{"formula": "amorphous In-Ga oxide (In:Ga = 1:1)", "case": "O atom (bonded to 4 In at 2.12 to 2.21 Å), defect-free, quenched sample 5", "xc": "r2SCAN with semicore states", "remark": "such values missed their lab check; a learned potential made the glass", "quadrupole coupling C_Q of ¹⁷O [MHz]": 1.51}
{"formula": "amorphous 10:1:1 indium-gallium-zinc oxide", "case": "O atom (bonded to 3 In; 3.06 Å from the defect) at an O vacancy holding one H (charge +1; as H on metal; the missing O was bonded to 2 In and 1 Ga; nearest metals Ga at 2.0 Å, In at 2.3 Å, In at 2.7 Å, Zn at 3.7 Å and Ga at 3.8 Å)", "xc": "HSE06 on r2SCAN geometries", "remark": "such values missed their lab check; a learned potential made the glass", "quadrupole coupling C_Q of ¹⁷O [MHz]": 5.72}
{"formula": "amorphous 1:1:2 indium-gallium-zinc oxide", "case": "O atom (bonded to 4 Zn; 3.14 Å from the defect) at an O vacancy holding one H (charge -1; as H on metal; the missing O was bonded to 1 In, 1 Ga and 2 Zn; nearest metals In at 2.0 Å, Zn at 2.0 Å, Zn at 2.1 Å, Ga at 2.2 Å and Zn at 3.4 Å)", "xc": "LAK on r2SCAN geometries", "remark": "such values missed their lab check; a learned potential made the glass; metals trap two of the electrons, and in HSE06 such forms are almost never as stable as charge +1", "quadrupole coupling C_Q of ¹⁷O [MHz]": -1.16}
{"formula": "amorphous 1:4:1 indium-gallium-zinc oxide", "case": "O atom (bonded to 1 In, 1 Ga and 2 Zn; 2.88 Å from the defect) at an O vacancy holding one H (charge -1; as H on metal; the missing O was bonded to 1 In, 1 Ga and 1 Zn; nearest metals Zn at 2.2 Å, Ga at 2.2 Å, In at 2.5 Å, Ga at 2.8 Å and Zn at 3.1 Å)", "xc": "HSE06 on r2SCAN geometries", "remark": "such values missed their lab check; a learned potential made the glass; it may ionize in a larger cell; metals trap two of the electrons, and in HSE06 such forms are almost never as stable as charge +1", "quadrupole coupling C_Q of ¹⁷O [MHz]": 2.18}
{"formula": "amorphous Ga-Zn oxide (Ga:Zn = 2:1)", "case": "O atom (bonded to 2 Ga and 1 Zn; 3.46 Å from the defect) at an O vacancy with one H 2.8 Å away (charge -1; as H on metal; the missing O was bonded to 2 Ga and 1 Zn; the metals nearest to the vacant site are Ga at 1.5 Å, Ga at 1.5 Å, Zn at 2.6 Å, Ga at 3.5 Å and Zn at 3.5 Å)", "xc": "HSE06 on r2SCAN geometries", "remark": "such values missed their lab check; a learned potential made the glass; metals trap two of the electrons", "quadrupole coupling C_Q of ¹⁷O [MHz]": 5.38}
{"formula": "amorphous In-Ga-Zn oxide (In:Ga:Zn = 3:2:1)", "case": "O atom (bonded to 2 In and 1 Ga at 1.83 to 2.13 Å), defect-free, quenched sample 7", "xc": "LAK on r2SCAN geometries", "remark": "such values missed their lab check; a learned potential made the glass", "quadrupole coupling C_Q of ¹⁷O [MHz]": 4.84}
{"formula": "amorphous 3:1:1 indium-gallium-zinc oxide", "case": "O atom (bonded to 2 In, 1 Ga and 1 Zn; to 2 In and 1 Ga without the defect; 3.36 Å from the defect) at an O vacancy (charge +2; the missing O was bonded to 3 In; nearest metals In at 2.4 Å, In at 2.5 Å, In at 3.0 Å, Zn at 3.1 Å and In at 3.2 Å)", "xc": "r2SCAN meta-GGA", "remark": "such values missed their lab check; a learned potential made the glass", "quadrupole coupling C_Q of ¹⁷O [MHz]": 4.35, "field-gradient asymmetry η": 0.09}
{"formula": "amorphous 2:3:1 indium-gallium-zinc oxide", "case": "O atom (bonded to 3 In and 1 Ga at 1.90 to 2.25 Å), defect-free, quenched sample 8", "xc": "LAK on r2SCAN geometries", "remark": "such values missed their lab check; a learned potential made the glass", "quadrupole coupling C_Q of ¹⁷O [MHz]": 2.44}